| Formula | Space group | Method | Remark | ΔE_mix vs. P4mm Ba2TiSnO6 and P4mm Sr2TiSnO6 [meV per atom] |
|---|---|---|---|---|
| BaSrTiSnO6 | Pmm2 | MACE-MPA-0 (machine-learned potential) | doubtful: the cell and its end members may not have kept one structure | 3.546 |